M06-SX predicts that 1T-silicon ditelluride (P-3m1) (+2.4% biaxial strain in the (0001) plane) has a calculated E_gap of 0.00 eV.
DFT-LDA gives Al2S3 (R-3) a calculated E_gap of 2.11 eV. In the lab, Al2S3 (α, P61) shows a band gap of 4.1 eV (300 K).
HSE06 hybrid DFT gives Pb2S3Sr (P-3m1) (on the lattice of SrPb2Se3) a calculated min. direct gap of 1.949 eV.
SevenNet-0 (machine-learned potential) predicts that CuIr2Rh (I-4m2) (remark: without LO-TO splitting) has an ω_max(Γ) of 201 1/cm.